the aqueous equilibrium [Zr(OH)2(H2O)6]²⁺ + C7H6O3 ⇌ [Zr(C7H4O3)(H2O)6]²⁺ + 2 H2O, ligand, in any protonation state: salicylate
functional: PBE0-D3(BJ)/SMD//B3LYP-D4 with 12 explicit outer waters
remark: not checked against measurements, and ωB97M-V/SMD's mean absolute error on binding constants is 2.5 log units
log K_eq at 25 °C: 9.6

aqueous equilibrium [HfF3(OH)(H2O)2] + HF + H2O ⇌ [HfF4(H2O)4]
functional: r2SCAN-D4/SMD//B3LYP-D4 with 12 explicit outer waters
remark: not checked against measurements, and ωB97M-V/SMD's mean absolute error on binding constants is 2.5 log units
log K_eq at 25 °C: 3.7

complexation of aqueous Hf(OH)₄(H₂O)₂ by C₄H₆O₄ to form Hf(C₄H₄O₄)(OH)₂(H₂O)₂ plus 2 H₂O, ligand, in any protonation state: succinate
functional: PBE0-D3(BJ)/SMD//B3LYP-D4 with no outer waters
remark: not checked against measurements, and ωB97M-V/SMD's mean absolute error on binding constants is 9.3 log units
log K_eq at 25 °C: 7.8

binding of H₄SiO₄ to [Ge(H₂SiO₄)(OH)₄]²⁻ in water to give [Ge(H₃SiO₄)₂(OH)₄]²⁻, ligand, in any protonation state: silicate
functional: ωB97M-V/SMD//B3LYP-D4 with no outer waters
remark: not checked against measurements, and ωB97M-V/SMD's mean absolute error on binding constants is 9.3 log units
log K_eq at 25 °C: 4.6
standard molar Gibbs energy of reaction at 25 °C: -26.5 kJ/mol

aqueous equilibrium [WO3(H2SiO4)]²⁻ + H4SiO4 + H2O ⇌ [WO2(H2SiO4)(H3SiO4)(OH)(H2O)]²⁻, ligand, in any protonation state: silicate
functional: ωB97M-V/SMD//B3LYP-D4 with no outer waters
remark: not checked against measurements, and ωB97M-V/SMD's mean absolute error on binding constants is 9.3 log units
log K_eq at 25 °C: 1.3
standard molar Gibbs energy of reaction at 25 °C: -7.3 kJ/mol

substitution step from [As(C₂H₃O₂)(OH)₂] + C₂H₄O₂ to [As(C₂H₃O₂)₂(OH)] + H₂O in water, ligand, in any protonation state: acetate
functional: ωB97M-V/SMD//B3LYP-D4 with no outer waters
remark: not checked against measurements, and ωB97M-V/SMD's mean absolute error on binding constants is 9.3 log units
log K_eq at 25 °C: -3.7
standard molar Gibbs energy of reaction at 25 °C: 21.1 kJ/mol

reaction [Sn(SO₄)(OH)₂(H₂O)₃] + HSO₄⁻ + H⁺ ⇌ [Sn(HSO₄)(SO₄)(OH)(H₂O)₃] + H₂O in aqueous solution, ligand, in any protonation state: sulfate
functional: r2SCAN-D4/SMD//B3LYP-D4 with 12 explicit outer waters
remark: not checked against measurements, and ωB97M-V/SMD's mean absolute error on binding constants is 2.5 log units
log K_eq at 25 °C: -4.6

the aqueous equilibrium [Zr(C2H5NO2)(OH)2(H2O)4]²⁺ + C2H5NO2 ⇌ [Zr(C2H4NO2)(C2H5NO2)(OH)(H2O)3]²⁺ + 2 H2O, ligand, in any protonation state: glycinate
functional: ωB97M-V/SMD//B3LYP-D4 with no outer waters
remark: not checked against measurements, and ωB97M-V/SMD's mean absolute error on binding constants is 9.3 log units
log K_eq at 25 °C: 4.7
standard molar Gibbs energy of reaction at 25 °C: -26.8 kJ/mol

reaction of [Sb(OH)₆]⁻ with C₂H₅NO₂ in water to give [Sb(C₂H₄NO₂)(OH)₅]⁻ and H₂O, ligand, in any protonation state: glycinate
functional: r2SCAN-D4/SMD//B3LYP-D4 with no outer waters
remark: not checked against measurements, and ωB97M-V/SMD's mean absolute error on binding constants is 9.3 log units
log K_eq at 25 °C: -1.9

substitution step from [Pt(OH)₄(H₂O)₂] + C₂H₃N₃ to [Pt(C₂H₃N₃)(OH)₄(H₂O)] + H₂O in water, ligand, in any protonation state: 1,2,4-triazole
functional: r2SCAN-D4/SMD//B3LYP-D4 with 12 explicit outer waters
remark: not checked against measurements, and ωB97M-V/SMD's mean absolute error on binding constants is 2.5 log units
log K_eq at 25 °C: 8.2

addition of neutral C₂H₄O₂ to [B(C₂H₃O₂)(OH)₂] yielding [B(C₂H₃O₂)₂(OH)(H₂O)] in aqueous medium, ligand, in any protonation state: acetate
functional: ωB97M-V/SMD//B3LYP-D4 with no outer waters
remark: not checked against measurements, and ωB97M-V/SMD's mean absolute error on binding constants is 9.3 log units
log K_eq at 25 °C: -7.0
standard molar Gibbs energy of reaction at 25 °C: 40.0 kJ/mol

substitution step from [Sb(C₂H₄NO₂)(OH)₂(H₂O)] + C₂H₅NO₂ to [Sb(C₂H₄NO₂)₂(OH)(H₂O)] + H₂O in water, ligand, in any protonation state: glycinate
functional: DLPNO-CCSD(T)/CBS//B3LYP-D4 plus ωB97M-V/SMD solvation with no outer waters
remark: not checked against measurements, and ωB97M-V/SMD's mean absolute error on binding constants is 9.3 log units
log K_eq at 25 °C: -1.6